* a-InGaZnO (In:Ga:Zn = 2:1:3), O atom (bonded to 3 In; 3.60 Å from the defect) at an O vacancy holding two H (charge +2; as one H on metal and a hydroxyl; the missing O was bonded to 1 Ga and 3 Zn; nearest metals Zn at 1.9 Å, Zn at 2.0 Å, Zn at 2.3 Å, Ga at 3.1 Å and Zn at 3.4 Å): HSE06 on r2SCAN geometries (remark: such values missed their lab check; a learned potential made the glass) quadrupole coupling C_Q of ¹⁷O 4.98 MHz
* HfO2(-111) (monoclinic, hydroxylated, 2.3 terminal OH nm⁻² + 2.3 bridging OH nm⁻²), C atom (in C4H13N2OSn; bonded to 3 H and N; one of 4 alike) of the adsorbed product of the step O-Sn(NMe2)3* + H2O → O-Sn(NMe2)2(OH)* + HNMe2 (earlier: Sn(NMe2)4 binds at O-H and loses NMe2 as HNMe2), adsorbed at an areal density of 0.76/nm²: HSE06 ΔSCF on r2SCAN+rVV10 geometries (remark: its lab check passed, but had no case like this; the product may have lower forms) core-level C 1s binding energy (from the vacuum level of the adsorbate-free surface, calibrated to one measured line) 290.89 eV
* 4H-SiC, S_C–C_i, at the h site of C, total magnetic moment 1 μ_B for q = +1 and 0 μ_B for q = 0, metastable configuration for q = 0: HISS (remark: from an extrapolated curve; such barriers missed their lab check, and real ones can be far lower) classical capture barrier from the configuration-coordinate curves (hole capture at charge 0) 1.25 eV
* reaction AlH(CH3)2* → Al(CH3)2* + H* on Al-terminated θ-CuAl2(001) precovered with 3.8 (Cp) per nm², slab area 1.83 × 10⁻¹⁴ cm² per cell: optB88-vdW//rev-vdW-DF2 (remark: this method puts whole depositions too far uphill; the surface itself rearranges; an adsorbed state may be short-lived; the search may have missed a lower arrangement of the layer) reaction energy (each species adsorbed separately) 0.30 eV
* gas-phase ion-pair formation e⁻ + MgCp(OtBu) → Mg(OtBu)⁺ (rearranged) + Cp⁻ + e⁻: B2GP-PLYP-D3(BJ)//ωB97X-D3(BJ) (remark: not checked against measurements) thermochemical threshold energy at 0 K 8.82 eV
* Cu (Fm-3m), ordered alloy with P on 1 of 16 Cu sites, neutral Cu15P cell of symmetry Im-3m, in tension along [110], other stresses relaxed: DFT-r2SCAN transverse strain (perpendicular to the load and to [001], at 10% tensile strain) 3.0 %
* wurtzite GaN (P63mc), Li on Ga's site next to Sc on Ga's site, charge -1, spin 1/2, about C1 symmetry, nucleus: Sc with 4 N at 1.99 to 2.11 Å, part of the defect, 4.65 Å from the atom with the most spin: DFT-HSE06 (remark: transition-metal guests' couplings missed their lab check) isotropic ⁴⁵Sc hyperfine coupling a 0.70 MHz, axial ⁴⁵Sc hyperfine coupling b (A∥ = a + 2b) 0.63 MHz
* Ru (Fm-3m), in biaxial tension in (110), equal strains in the plane, free along its normal: DFT-r2SCAN (remark: past the first instability in r2SCAN) strain energy (at 15% biaxial strain) 839.2 meV/atom, strain energy (at 16% biaxial strain) 918.0 meV/atom
* SiH2I2* → SiH2I* + I* on Ni/Si-terminated NiSi(111) with 5.2 I per nm² already adsorbed, slab area 1.16 × 10⁻¹⁴ cm² per cell: harmonic transition-state theory on r2SCAN+rVV10//rev-vdW-DF2 (remark: the same calculation in rev-vdW-DF2 missed its lab check on clean surfaces' barriers; the layer rearranges into a higher form than its reference, and a lower one may exist; an adsorbed state may be short-lived; the surface itself rearranges) log10 of the backward rate constant in s⁻¹ (300 °C, per site at unit coverages) -0.4
* freestanding Hf0.5Zr0.5O2 membrane with (010) faces and 4 cation layers, derived from the polar oIII polymorph (Pca2_1), polarization along c, alternating Hf and Zr planes, 2 O per 27 Å² cell on each surface replaced by 2 F each: r2SCAN+rVV10 (remark: not checked against measurements; it may have no barrier to the lower form; only metastable) change from the bulk in the spacing between cation layers 1 and 2 (counted from the face with the higher vacuum level) 0.4 %, change from the bulk in the spacing between cation layers 2 and 3 (counted from the face with the higher vacuum level) -0.9 %
* α-cristobalite SiO2(101) with 4.9 single silanols per nm², band of the O-H stretch of OH bonded to Mg and Si (one mode per cell) at the reacting site after the step O-SiMe3* + MgCp2 → O-Mg(C5H5)* + Si(C5H5)Me3 (earlier: SiMe3(NMe2) binds at O-H and loses NMe2 as HNMe2), 1.6 nm² cell: r2SCAN+rVV10 (remark: such values missed their lab check in r2SCAN+rVV10; the product may have lower forms) harmonic wavenumber 3754 cm-1, anharmonic wavenumber (Morse estimate) 3566 cm-1, harmonic wavenumber with D in place of H 2732 cm-1
* 2H-MoS2 (P63/mmc) with Te on 1% of the S sites (3.7×10²⁰ cm⁻³), bulk layered crystal, periodic array of neutral dopants, at the undoped r2SCAN+rVV10 lattice, no spin-orbit coupling: r2SCAN on r2SCAN+rVV10 geometries (remark: not checked against measurements) dopant scattering potential for electrons (rms matrix element times cell volume, between states 0.79 Å⁻¹ apart and 0.01 eV from the band edge) 2 eV Å³
* cubic Si (Fd-3m, #227), Au interstitial at the perfect screw dislocation, Burgers vector 1/2⟨110⟩, line along ⟨110⟩, core structure: glide set, reconstructed with a double period, one defect per 15.4 Å of line: HSE06 on r2SCAN geometries (remark: the same calculation in r2SCAN missed its lab check) binding energy to the dislocation (positive if they attract, charge +1) 2.11 eV, binding energy to the dislocation (positive if they attract, charge 0) 2.35 eV, binding energy to the dislocation (positive if they attract, charge -1) 2.61 eV
* CH2C(O)CCO adsorbed on Ir(211) precovered with 3.7 O per nm², 1.09 nm² cell: rev-vdW-DF2 shortest bond from adsorbate C to surface Ir 2.06 Å, shortest bond from adsorbate O to surface Ir 2.04 Å, C-H bond length within the adsorbate 1.09 Å, longest C-C bond length within the adsorbate 1.50 Å, longest C-O bond length within the adsorbate 1.32 Å
* Zr(C2H5)Cl3* splitting into ZrCl3* and C2H5* on the (110) facet of D0₂₃-ZrAl3, Al-terminated: optB88-vdW//rev-vdW-DF2 (remark: the same calculation in rev-vdW-DF2 missed its lab check) activation barrier from the adsorbed reactant 0.63 eV
* monoclinic ZrO2 (P21/c), Cl on O's site next to Nb on Zr's site, charge 0, spin 1, on the O site with 3 Zr at a mean 2.09 Å, about C1 symmetry, nucleus: Nb with 6 O at 2.11 to 2.24 Å and 1 Cl at 2.36 Å, part of the defect and with the most spin: DD-PBE0 on HSE06 geometries (remark: transition-metal guests' couplings missed their lab check; the orbital term is left out, and may be large) axial ⁹³Nb hyperfine coupling b (A∥ = a + 2b) 25.0 MHz